First-principles data

r²SCAN+rVV10 predicts that initially clean amorphous InGaZnO$_4$ after adsorption of 7.7 HCl/nm² (in-plane supercell area: 1.16 nm2) (remark: a rebuilt layer, which a real surface needn't reach; from a provisional projection; one patch of a glass that a learned potential made) has a back-bond strength as mean ICOHP before modification, Zn–O bonds that stay intact at surface Zn bonding to 1 added Cl of -2.29 eV and a final-state average ICOHP of the unbroken back bonds to O of surface Zn atoms having 1 added Cl neighbours of -1.62 eV. r²SCAN+rVV10 predicts that HCl-treated TiO$_2$ anatase (001) (bare before treatment, 0.8 HCl/nm² adsorbed) (in-plane supercell area: 1.28 nm2) (remark: a rebuilt layer, which a real surface needn't reach; from a provisional projection; the starting surface has a lower form) has a back-bond strength as mean ICOHP before modification, Ti–O bonds that stay intact at surface Ti bonding to 1 added Cl of -5.12 eV and a final-state average ICOHP of the unbroken back bonds to O of surface Ti atoms having 1 added Cl neighbours of -4.88 eV.